DFT results

## Sn3SiO8 (space group C2/m)
r²SCAN results
Si-site bond length averaged over the 6 nearest neighbours: 1.828 Å

## SiGeO4 (space group P2/c)
r²SCAN results
Si-site bond length averaged over the 6 nearest neighbours: 1.786 Å

## SiSnO4 (space group P21/c)
r²SCAN results
Si-site bond length averaged over the 6 nearest neighbours: 1.817 Å

## Na2K2SiO4 (space group C2/m)
r²SCAN results
Si-site bond length averaged over the 6 nearest neighbours: 1.929 Å